Computed values

Calculations on a neutral Y atom on Ga's site in hydrogen-covered GaN(0001) (H adatoms at 0.75 per surface atom, 1.05 nm² cell) with HSE06-D3(BJ)//r2SCAN+rVV10 (remark: r2SCAN+rVV10 missed its lab check; includes a rearrangement of the surface) yield a segregation energy to a covered site of the outermost atomic layer from the fifth (negative values favor segregation) of 0.32 eV, an energy change on moving the solute from the fifth atomic layer to a threefold top-layer site (negative if favourable) of -1.30 eV and a relative energy of the impurity in the third vs. the fifth atomic layer (negative if the third is more stable) of 0.07 eV.